{"formula": "amorphous In-Ga-Zn oxide (In:Ga:Zn = 1:2:1)", "case": "O atom (bonded to 1 Ga and 3 Zn at 1.88 to 2.11 Å), defect-free, quenched sample 6", "xc": "r2SCAN with semicore states", "remark": "such values missed their lab check; a learned potential made the glass", "C_Q (e²qQ/h) of ¹⁷O [MHz]": 4.89}
{"formula": "Al0.67Sc0.33N (wurtzite), Y content 16.7% of cation sites", "case": "(0001) film at 0% biaxial strain, one quasi-random Al24Sc16Y8N48 cell, lowest unconstrained path found for polarization reversal in 48 formula units", "xc": "r2SCAN+rVV10", "V‡ per cation site [Å3]": 25.10, "saddle-point c/a ratio": 1.469, "calculated energy band gap (at the transition state) [eV]": 2.7}
{"formula": "Ga-doped Zn2SnO4 (P4122), 6.25% Ga_Zn, 1.5×10²¹ cm⁻³", "case": "periodic array of neutral dopants, site beside 6 O, at the undoped r2SCAN lattice, site symmetry 2, no spin-orbit coupling", "xc": "HSE06 on r2SCAN geometries", "remark": "not checked against measurements; another form is close in energy, and other methods may prefer it", "doping-induced valence band edge shift (aligned at the host cores) [eV]": -0.085, "Bloch character retained by the valence band edge [%]": 93, "fraction of the valence band edge state on gallium [%]": 0.1, "conduction-band shift ΔEc relative to the undoped crystal, aligned at the host cores [eV]": -0.272, "CBM spectral weight [%]": 99, "atom-projected weight of Ga at the conduction band edge EC [%]": 2.4}
{"formula": "unsupported 6-cation-layer HfO2 (101) slab cleaved from the tetragonal P42/nmc phase", "case": "indexed on a 3.6 × 3.6 × 5.2 Å cell, with 2 H2O taken up on each face, doped with 1 La for Hf and 1 interstitial H per 45 Å² cell, dopants in the outermost cation layer at the face with the lower vacuum level before doping", "xc": "r2SCAN on r2SCAN+rVV10 geometries", "remark": "not checked against measurements; includes the doped film's leaving its phase; sensitive to the arrangement of H", "doping-induced change in the vacuum-level step (face with the higher undoped vacuum level minus face with the lower) [eV]": 2.53}
{"formula": "gas-phase RhCl(CO)2 + In(CH3)3 ligand-exchange product complex before dissociation into Rh(CH3)(CO)2 and In(CH3)2Cl", "case": "singlet", "xc": "ωB97X-D3(BJ)", "S_rel (298 K, 1 bar, separated reactants as zero) [J/(mol K)]": -196.4, "r(Rh–In) for the extra bond linking the two reactants [Å]": 2.65, "Mayer bond order (MBO) of the additional Rh–In bond linking the reactants": 0.34, "Hirshfeld partial charge summed over the first reactant's atoms [e]": -0.03}
{"formula": "α-cristobalite SiO2(101) slab bearing 4.9 single silanols (≡Si-OH) per square nanometer of surface", "case": "band of the O-H stretch of weakly hydrogen-bonded OH bonded to Si (the lower in wavenumber of 2 such; one mode per cell) at the reacting site before the step O-H* + Ru(EtCp)(dmpd) → O-Ru(EtCp)* + Hdmpd (dmpd = 2,4-dimethylpentadienyl), 1.6 nm² cell", "xc": "rev-vdW-DF2", "remark": "such values missed their lab check in r2SCAN+rVV10", "ν̃_harm [cm^-1]": 3540}
{"formula": "wurtzite GaN", "sg": "P63mc", "case": "interstitial Rh, charge 0, spin 1/2, about C1 symmetry, nucleus: Ga with 4 N at 1.91 to 2.04 Å and 1 Rh at 2.50 Å, 2.5 Å from the atom with the most spin", "xc": "HSE06", "remark": "the isotropic part lacks core polarization", "gallium-69 hyperfine parameter along the principal axis of weakest coupling [MHz]": -37.7, "intermediate-magnitude principal value of the ⁶⁹Ga hyperfine tensor [MHz]": -49.2, "⁶⁹Ga A-tensor eigenvalue of largest magnitude [MHz]": -51.1}
{"formula": "Ti(OiPr)4 adsorbed on fluorinated bixbyite In2O3(111), with 3.4 bridging F per nm²", "case": "coverage 0.56 per nm², intact", "xc": "rev-vdW-DF2//r2SCAN+rVV10", "remark": "not checked against measurements; a bond of the surface opens", "E_ads (negative for stable adsorption) [eV]": -2.23}
{"formula": "V_Ga near the interface of SiO2 on the polar faces of Al0.25Ga0.75N", "case": "5.8 Å into the Al0.25Ga0.75N from interface 1, the metal face, (0001), of Al0.25Ga0.75N against SiO2, at a site bonded to 4 N", "xc": "HSE06", "remark": "one site in one model; the defect moves or rebonds away from this site; a broken-symmetry spin state; this method missed its lab check", "Hubbard U of the defect level, U_eff, with q = +1 as the middle charge state [eV]": 0.05}
{"formula": "α-AlF3(11-20)", "case": "ligand transfer F* + AlCl(CH3)2 → Cl* + AlF(CH3)2, which hands Cl to a top Al atom (originally bonded to 5 F), 1.39 nm² cell", "xc": "RPBE//r2SCAN+rVV10", "remark": "not checked against measurements", "adsorption energy of the reactant in the initial state, negative when bound [eV]": -0.93, "reaction energy ΔE = E(separated products) − E(separated reactants) [eV]": 0.16, "reaction energy to the adsorbed products, referenced to the separated reactants, excluding desorption [eV]": -0.81, "energy of the desorbed gaseous product relative to its adsorbed state [eV]": 0.98}
{"formula": "interstitial H near the Al2O3/Si(001) interface", "case": "0.5 Å into the amorphous Al2O3 from interface 1, the upper (001) face of Si against Al2O3, bonded to 1 O at charge +1, bonded to 1 Al at charge -1", "xc": "HSE06", "remark": "one site in one model; its depth differs with its charge; this method missed its lab check; includes rebonding", "offset ΔQ of the potential energy minima in the configuration coordinate diagram, +1/-1 [amu^½ Å]": 8.2}
{"formula": "gas-phase protolysis Pt(CH3)(cod)F + HF → Pt(cod)F2 + CH4", "case": "cod: 1,5-cyclooctadiene", "xc": "transition-state theory with Eckart tunneling on r2SCAN-D4//ωB97X-D3(BJ)", "remark": "the same calculation in ωB97M-V missed its lab check on rates", "log10 of the high-pressure-limit rate constant (cm³ molecule⁻¹ s⁻¹) at 100 °C": -27.6, "log10 of the high-pressure-limit rate constant (cm³ molecule⁻¹ s⁻¹) at 200 °C": -24.7, "log10 of the high-pressure-limit rate constant (cm³ molecule⁻¹ s⁻¹) at 300 °C": -22.8, "log10 of the high-pressure-limit rate constant (cm³ molecule⁻¹ s⁻¹) at 400 °C": -21.4}
{"formula": "hexagonal MoP", "sg": "P-6m2", "case": "interstitial zinc diffusion", "xc": "PBEsol on r2SCAN geometries", "remark": "not checked against measurements", "migration barrier in all three dimensions [eV]": 1.54, "highest saddle-point energy along the Zn diffusion path relative to bulk Zn [eV]": 6.10}
{"formula": "aqueous cleavage of the Si-O bond of Si-OH at a bridgehead of the cage Si(OSiH2O)3SiH (a cluster model of SiO2) by acid hydrolysis with H3O⁺", "case": "3 further explicit waters, etchant at 1 mol/L, associative path", "xc": "r2SCAN-D4/SMD//B3LYP-D4", "remark": "this method missed its lab check; probably too high, as the hydronium must stay beside the bond", "Gibbs free energy of association of the separated reactants into the reactant complex at 25 °C [kJ/mol]": 31.7, "ΔGIM relative to the sum of the isolated reactants (adduct intermediate, T = 25 °C) [kJ/mol]": 80.0, "Gibbs free energy of the product complex relative to the separated reactants at 25 °C [kJ/mol]": 37.3}
{"formula": "bare (101)-oriented anatase TiO2 substrate", "case": "ordered monolayer of the thiol C11H25NS (R-SH → RS* + H*, R = 11-aminoundecyl, H* on a surface anion), 5.17 molecules per nm², 2 per cell", "xc": "BEEF-vdW on rev-vdW-DF2 geometries", "remark": "this kind of calculation missed its lab check; such changes were mostly too negative; protons moved, so the layer isn't quite the equation's product", "coating-induced work function change Δφ from the vacuum level shift under flat-band conditions [eV]": -1.15}
{"formula": "amorphous In-Ga-Zn oxide (In:Ga:Zn = 1:3:2)", "case": "O atom (bonded to 1 In, 1 Ga and 1 Zn; 3.14 Å from the defect) at an O vacancy (charge 0; the missing O was bonded to 2 In and 1 Ga; nearest metals In at 1.3 Å, In at 1.8 Å, Ga at 2.9 Å, Zn at 3.3 Å and Zn at 3.5 Å)", "xc": "r2SCAN", "remark": "such values missed their lab check; a learned potential made the glass", "C_Q (e²qQ/h) of ¹⁷O [MHz]": -4.49, "asymmetry parameter of the nuclear quadrupole interaction": 0.52}
{"formula": "bare Ge(100) p(2×2) surface with tilted dimers", "case": "F atom (bonded to C; F-C 1.37 Å; one of 4 alike) of intact adsorbed hexafluorobutadiene, coverage 0.78 per nm²", "xc": "r2SCAN+rVV10", "height relative to the topmost heavy atom of the surface before adsorption [Å]": 2.0}
{"formula": "α-Al2O3", "case": "gallium–yttrium defect pair (Ga(Al)–Y(Al)), charge +1, spin 1/2, about C1 symmetry, nucleus: Al with 6 O at 1.80 to 2.02 Å, 2.0 Å from the atom with the most spin", "xc": "HSE06", "remark": "the isotropic part lacks core polarization", "isotropic component of the aluminum-27 hyperfine interaction [MHz]": -11.3, "axial part b of the aluminum-27 hyperfine interaction (A∥ = A_iso + 2b) [MHz]": 0.70}
{"formula": "copper (110) (clean starting surface, added sulfur coverage 1.4 nm⁻²)", "case": "recoil ejection of S from the surface, kick along the outward normal to the S atom, which has 5 S-Cu bonds to the surface and is outermost, 0.72 nm² cell at 0 K", "xc": "r2SCAN molecular dynamics", "remark": "this method missed its lab check on differences between elements' cohesive energies", "threshold recoil energy [eV]": 5.48, "ratio of threshold recoil energy to frozen-atom removal energy": 1.05}
{"formula": "monoclinic ZrO2", "case": "zirconium-site gold (Au(Zr)), net spin 1 μB at charge 0 and 0 μB at charge -1", "xc": "DD-r2SCAN", "remark": "one charge is never the lowest (negative U); such barriers missed their lab check, and real ones can be far lower", "classical electron capture barrier at charge 0 from the configuration coordinate diagram [eV]": 1.59, "Marcus barrier for conduction-band electron capture by the 0 charge state [eV]": 1.68}
{"formula": "cristobalite-like GeSe2", "sg": "I-42d", "case": "germanium-site bismuth (Bi(Ge)), in the growth that favours it most, with chemical potentials relative to the elements of -1.09 eV for Bi and -0.9 eV for Ge", "xc": "r2SCAN+rVV10 with HSE06 band edges", "remark": "not converged with the cell's size; not checked against measurements", "defect formation energy of the +1 charge state for EF at the valence band edge [eV]": 0.86, "defect formation energy of the 0 charge state for EF at the valence band edge [eV]": 1.50, "defect formation energy of the -1 charge state for EF at the valence band edge [eV]": 2.35, "formation energy for EF in the middle of the band gap [eV]": 1.16}
{"formula": "non-crystalline In–Ga–Zn oxide with [In]:[Ga]:[Zn] = 5:1:6", "case": "O atom (bonded to 1 In, 1 Ga and 1 Zn; 2.75 Å from the defect) at interstitial H (charge -1; as a hydroxyl; nearest metals Zn at 2.5 Å, Zn at 2.6 Å, Ga at 2.7 Å, In at 2.7 Å and In at 2.8 Å)", "xc": "r2SCAN", "remark": "not checked against measurements; a learned potential made the glass; it may ionize in a larger cell; metals trap two of the electrons, and in HSE06 such forms are almost never as stable as charge +1; includes a lasting rearrangement of the glass; without the cell's charged background, about 0.2 eV higher per unit of positive charge; with the core hole its sign may differ", "initial-state oxygen 1s core-electron binding energy minus its mean value in the film without defects [eV]": 0.44, "ΔEB(O 1s, initial state) with respect to the same site in the defect-free cell [eV]": 0.00}
{"formula": "cubic Mo", "sg": "Im-3m", "case": "substitutional-interstitial Ru-H pair (Ru on the Mo site), 108-site supercell", "xc": "RPBE on rescaled r2SCAN geometries", "remark": "not checked against measurements; only an order of magnitude, with no vibrational entropy", "log₁₀ K_pair at 100 °C (dilute-limit equilibrium ratio of pair concentration to the product of isolated-solute concentrations, all per host atom)": 2.2, "log₁₀ K_pair at 400 °C (dilute-limit equilibrium ratio of pair concentration to the product of isolated-solute concentrations, all per host atom)": 1.7}
{"formula": "rhombohedral AlLaO3", "sg": "R-3c", "case": "magnesium–strontium defect pair (Mg(Al)–Sr(La)), in its lowest form at each charge", "xc": "HSE06", "remark": "rough, as the host's stress is far from linear; not checked against measurements", "lowest principal elastic dipole moment at charge 0 (positive sign: defect expands the lattice) [eV]": 7.4, "median of the three elastic dipole tensor eigenvalues for the defect with charge 0 (positive when the crystal tends to expand) [eV]": 18.3, "P1 in the 0 charge state (elastic dipole principal values ordered P1 ≥ P2 ≥ P3, positive for dilatation of the crystal) [eV]": 20.5}